DFT results

formula	symmetry	case	functional	remark	result
LaSb	P4/mmm	(110)-oriented surface, 8.8 Å thick film	GGA-PBEsol	doubtful	density of states within about 0.2 eV of the Fermi energy 0.531 states/eV per atom
Cd3STe2	Imm2	(100) surface, 11.1 Å film	HISS+SOC	doubtful: it includes the strain energy of another functional's geometry	surface formation energy 0.29 J/m²
In<sub>5</sub>CoLa	P4/mmm	Sr substituting for La, 1 in every 4 substituted	vdW-DF-cx	-	density of states within about 0.4 eV of the Fermi energy 0.476 states/eV per atom
Tl<sub>2</sub>GeF<sub>6</sub>	Fm-3m	-	r2SCAN-L	-	hole effective mass (harmonic mean over directions) 1.332 m_e
ScAsTe	P4/nmm	(100)-oriented surface, 3.9 Å thick film	HSE06 hybrid DFT	-	calculated E<sub>g</sub>^dir 0.791 eV
Ag<sub>8</sub>Au	I4/mmm	(110)-oriented surface, 6.1 Å thick film	r2SCAN meta-GGA	-	calculated E<sub>g</sub> 0.00 eV
VNbTa<sub>2</sub>N<sub>4</sub>	P-6m2	(11-20)-oriented surface, 5.8 Å thick film	GGA-PBEsol	-	magnetic moment 0.02 μ_B/atom
BaRhPdBi2	P21/m	-	SevenNet-0 (machine-learned potential)	-	bulk modulus B<sub>0</sub> 71 GPa
PtMg<sub>2</sub>Sr	R3m	Ir substituting for Pt, 1 in every 8 substituted	GGA-PBEsol	-	density of states within about 0.4 eV of the Fermi energy 0.559 states/eV per atom
RhLaGe	C2/m	(001)-oriented surface, 5.2 Å thick film	PET-OMat-S (machine-learned potential)	-	surface formation energy 0.59 J/m²
Hf<sub>5</sub>N<sub>2</sub>	P-1	Bi substituting for Hf (site 3 of 3), 1 in every 20 substituted	HSE06 hybrid DFT	-	density of states within about 0.4 eV of the Fermi energy 0.388 states/eV per atom
Li2TeS3	P21/c	(001) surface, 7.7 Å film	HSE06 hybrid DFT	-	ionization energy 6.12 eV
CuHfSi<sub>2</sub>	P4/nmm	-	r2SCAN+SOC	-	mean atomic volume 15.0 Å³ per atom
In<sub>3</sub>Al<sub>2</sub>LiS<sub>4</sub>Se<sub>4</sub>	P-4	-	HSE06 hybrid DFT	-	calculated E<sub>g</sub> 2.54 eV
wolframite-type MoNiO<sub>4</sub>	P2/c	Al substituting for Ni, 1 in every 4 substituted	r2SCAN+rVV10	not the ground state	total spin moment per cell 5 μB; largest local magnetic moment (spin contribution) 1.575 μB
CrScAs<sub>2</sub>	R-3m	(11-20)-oriented surface, 3.8 Å thick film	GGA-PBEsol	-	avg. NN distance r<sub>NN</sub> 2.458 Å; geometric slab thickness excluding atomic radii 2.286 Å; minimum nearest-neighbour distance 2.407 Å
CuAuZr	-	film with its surfaces parallel to the (100) planes, roughly 8 angstroms thick	GGA-PBEsol	-	cell length a 3.408 Å; b 8.613 Å; avg. NN distance r<sub>NN</sub> 2.703 Å; thickness between the outermost atoms 6.629 Å
Sr2CoGe2O7	P-421m	Sb substituting for Co, 1 in 4	DD-r2SCANH	doubtful: the moment doesn't fit the electron count, so bands are partly filled on this k-mesh	calculated largest E<sub>g</sub> near the Fermi energy 4.304 eV; calculated energy gap between occupied and unoccupied states 0.000 eV; total spin moment per cell 8.75 μB; largest local magnetic moment (spin contribution) 2.651 μB
chalcopyrite CdGeP<sub>2</sub>	-	Re substituting for Cd, 1 in every 10 substituted	DFT-LDA	doubtful: it includes the strain energy of another functional's geometry	substitutional energy 1.66 eV
Ru<sub>3</sub>Nb<sub>2</sub>Y	P4/mmm	-	PET-OMAD-S (machine-learned potential)	-	formation energy from the elements -0.30 eV per atom
AuPd<sub>5</sub>As	P4/mmm	Pt substituting for Pd (11-fold site), 1 in every 20 substituted	r2SCAN meta-GGA	-	substitutional energy 0.21 eV
TiV2Ir	F-43m	-	HISS	-	density of states within about 0.4 eV of the Fermi energy 0.687 states/eV per atom
ZrGe	Pnma	Sb substituting for Ge, 1 in every 16 substituted	PET-OMat-S (machine-learned potential)	-	substitutional energy 0.99 eV
ZrSSe	P3m1	Cl substituting for Se (site 5 of 5), 1 in every 15 substituted	r2SCAN+D3(BJ)	-	substitutional energy -0.67 eV
BiIrY	P-62m	(10-10)-oriented surface, 6.6 Å thick film	vdW-DF-cx	doubtful	vacuum work function 2.74 eV
Zr2TiNbN4	P-6m2	-	GGA-PBEsol	-	mean atomic volume 10.8 Å³ per atom
MoPtPd	Imm2	(110) surface, 11.2 Å film	PET-OMAD-S (machine-learned potential)	-	surface formation energy 2.09 J/m²
IrFe4Ru4	I4/mmm	-	HSE06 hybrid DFT	-	calculated E<sub>g</sub> 0.00 eV
AlFe<sub>2</sub>MnNb<sub>2</sub>	Cmcm	-	HSE06 hybrid DFT	-	calculated E<sub>g</sub> 0.00 eV
inverse Heusler CoFe<sub>2</sub>Ge	-	Ru substituting for Fe (next to 4 Co and 4 Fe), 1 in every 16 substituted	N12	-	density of states within about 0.4 eV of the Fermi energy 0.741 states/eV per atom; electron spin polarization in an energy window around E<sub>F</sub> -12.17 %; total spin moment per cell 39.28 μB; largest local magnetic moment (spin contribution) 2.568 μB
NpH<sub>3</sub>	P-3m1	neutral vacant H site (site 1 of 3), supercell of 48 atoms, under hydrogen-rich conditions	r2SCAN meta-GGA	doubtful: it includes the strain energy of another functional's geometry	ΔE<sub>f</sub> 0.47 eV
Al<sub>4</sub>SrBaS<sub>8</sub>	C222	-	GGA-PBEsol	-	formation energy from the elements -1.50 eV per atom